First-principles data

Formula	Space group	System	Method	Remark	Result
dissociation of adsorbed Ni(NO) into adsorbed Ni and adsorbed NO on the Al-terminated Ni₂Al₃(101̄1) surface	-	-	harmonic transition-state theory on RPBE//rev-vdW-DF2	-	log10 kb (s⁻¹ per site, unit coverages) at 300 °C 2.0
bixbyite In2O3	Ia-3	vacancy on O's site, neutral	PBEsol (partly with r2SCAN force constants) + T-matrix	not checked against measurements; a lower structure may have been missed; this charge state may not be the stable one	lowest phonon scattering resonance frequency (sharp or broad) from phase-shift analysis 1.5 THz